Calculated properties

monoclinic hafnium oxide (space group P21/c), Au in an interstitial position (Au_i), net magnetization 1 μB (q = +2), 0 μB (q = +1) by HISS (remark: one charge is never the lowest (negative U); other motions may carry the capture; one vibration describes it poorly; such barriers missed their lab check, and real ones can be far lower) => Marcus capture barrier (electron capture at charge +2) 0.48 eV
silicon, N-vacancy complex (V_Si–N_Si), net magnetization 0 μB (q = +1), 1 μB (q = 0) by DFT-HSE06 (remark: other motions may carry the capture; such barriers missed their lab check, and real ones can be far lower) => Marcus capture barrier (electron capture at charge +1) 0.99 eV
quartz (silica) (space group P3221), substitutional Ir on the Si site (Ir_Si), M_tot = 2 μ_B at q = +1, M_tot = 3 μ_B at q = 0, metastable state at q = +1 by DFT-r2SCAN (remark: such barriers missed their lab check, and real ones can be far lower) => Marcus capture barrier (hole capture at charge 0) 0.00 eV
4H-silicon carbide, W in an interstitial position (W_i), net magnetization 0 μB (q = +2), 1 μB (q = +1) by DFT-HSE06 (remark: such barriers missed their lab check, and real ones can be far lower) => Marcus capture barrier (electron capture at charge +2) 1.24 eV, classical capture barrier from the configuration-coordinate curves (hole capture at charge +1) 0.97 eV, Marcus capture barrier (hole capture at charge +1) 0.33 eV
beta-silicon nitride (space group P63/m), antisite N on the Si sublattice (N_Si), net magnetization 1 μB (q = -4), 0 μB (q = -5) by DD-r2SCAN (remark: one charge is never the lowest (negative U); the same atoms are lower as another defect; an unsure charge correction; other motions may carry the capture; the carrier moves to other atoms on the way, and a lower barrier may exist; such barriers missed their lab check, and real ones can be far lower) => Marcus capture barrier (hole capture at charge -5) 2.50 eV
gallium nitride, Pt in an interstitial position (Pt_i), net magnetization 0 μB (q = +2), 1 μB (q = +1) by HISS (remark: other motions may carry the capture; such barriers missed their lab check, and real ones can be far lower) => Marcus capture barrier (electron capture at charge +2) 1.11 eV